Computed values

DFT-LDA gives intermetallic Mn4PtNi (Cmmm, orthorhombic) (remark: doubtful: the run may have ended in a false, metastable or unconverged electronic or spin state) a magnetization M of 0.23 Bohr magnetons per atom. r²SCAN50 predicts that cesium nickel oxide (Cs2NiO2) (I4/mmm, tetragonal) has a magnetization M of 0.40 Bohr magnetons per atom. DFT (r2SCAN) predicts that magnesium manganese chromium selenide (MgMnCr4Se8) (F-43m, cubic) has a magnetization M of 1.21 Bohr magnetons per atom. HISS predicts that intermetallic Gd2Co5IrPt4 (Immm, orthorhombic) (remark: doubtful: the cell isn't fully relaxed) has a magnetization M of 2.21 Bohr magnetons per atom. TM gives hafnium vanadium phosphide (Hf3VP4) (P3m1, trigonal) a magnetization M of 0.09 Bohr magnetons per atom. DFT-LDA predicts that cobalt tungsten fluoride (CoWF6) (R-3, rhombohedral) has a magnetization M of 0.12 Bohr magnetons per atom. LDA+U predicts that manganese cobalt fluoride (MnCoF6) (R-3, rhombohedral) (remark: not the ground state) has a magnetization M of 0.75 Bohr magnetons per atom. hybrid DFT (HSE06) predicts that intermetallic YMnPb (P6_3/mmc, hexagonal) (on the lattice of ScMnPb) has a magnetization M of 1.51 Bohr magnetons per atom. AM05 gives Pt3Ni2Au (P4/mmm) (at 5 GPa) a magnetization M of 0.35 Bohr magnetons per atom. r²SCAN+rVV10 predicts that tantalum niobium vanadium sulfide (Ta2NbVS8) (Pmm2, orthorhombic) (remark: doubtful) has a magnetization M of 0.29 Bohr magnetons per atom. TM gives intermetallic CoNi (R-3m, rhombohedral) a magnetization M of 1.18 Bohr magnetons per atom. In the lab, Co0.5Ni0.5 (alloy, Fm-3m) shows a saturation moment per atom of 1.14 μB. hybrid DFT (HSE06) gives intermetallic CrWPt10 (I4/mmm, tetragonal) (remark: doubtful) a magnetization M of 0.36 Bohr magnetons per atom. DFT (PBEsol) gives Ba3Ti2S6 (I4/mmm) (+1% biaxial strain in the (001) plane) a magnetization M of 0.04 Bohr magnetons per atom. optB86b-vdW+SOC gives intermetallic HfCrPt4 (Pmmm, orthorhombic) (remark: not the ground state) a magnetization M of 0.32 Bohr magnetons per atom. DFT (PBEsol) gives titanium arsenide (TiAs) (P-6m2, hexagonal) a magnetization M of 0.37 Bohr magnetons per atom. r²SCAN+rVV10 gives intermetallic NbCo3 (Fmmm, orthorhombic) a magnetization M of 0.74 Bohr magnetons per atom. Experimentally, NbCo3 (C15, Fd-3m) has a saturation moment per atom of 0.128 μB. BEEF-vdW predicts that nickel germanide (Ni5Ge) (C2/m, monoclinic) has a magnetization M of 0.15 Bohr magnetons per atom. LDA+SOC predicts that intermetallic TiNiIrSn (I-4m2, tetragonal) (on the lattice of TiIrRhSn) has a magnetization M of 0.21 Bohr magnetons per atom. DFT (r2SCAN) gives gadolinium aluminum telluride (GdAlTe2) (P1, triclinic) a magnetization M of 1.75 Bohr magnetons per atom. DFT (PBEsol) predicts that CaNiO2 (Cmcm) has a magnetization M of 0.11 Bohr magnetons per atom. DFT-LDA predicts that intermetallic RuCo2Ag (P3m1, trigonal) (at 9 GPa) has a magnetization M of 0.68 Bohr magnetons per atom. optB88-vdW+U gives Gd2Ni2Si5Ge (Amm2) a magnetization M of 1.41 Bohr magnetons per atom. DFT-LDA predicts that CaFeOS (P2_1, monoclinic) has a magnetization M of 0.00 Bohr magnetons per atom. mBEEF predicts that BaCaV2Ni2Sb4 (C222, orthorhombic) has a magnetization M of 0.35 Bohr magnetons per atom.